[transition-state theory on optB88-vdW//r2SCAN+rVV10 (no better than guessing on published processes)] bare Ru(0001) versus β-Si3N4(0001) with 6.0 OH and 6.0 NH per nm², initial uptake of RuO4 with no inhibitor, precursor at 10 Pa (remark: r2SCAN+rVV10 missed its lab check on sticking probabilities; first steps on ideal surfaces, not a film's selectivity; the limits are for a further step that takes 1 s or no time; the slab has a lower form; this approach missed its lab check on selectivity; uptake on Ru(0001) may be too high): lower limit of log10 of the uptake rate on Ru(0001) over that on hydroxylated Si3N4 (150 °C) = 11.9, lower limit of log10 of the uptake rate on Ru(0001) over that on hydroxylated Si3N4 (250 °C) = 10.3, lower limit of log10 of the uptake rate on Ru(0001) over that on hydroxylated Si3N4 (350 °C) = 9.1, upper limit of log10 of the uptake rate on Ru(0001) over that on hydroxylated Si3N4 (150 °C) = 23.0, upper limit of log10 of the uptake rate on Ru(0001) over that on hydroxylated Si3N4 (250 °C) = 21.8, upper limit of log10 of the uptake rate on Ru(0001) over that on hydroxylated Si3N4 (350 °C) = 20.9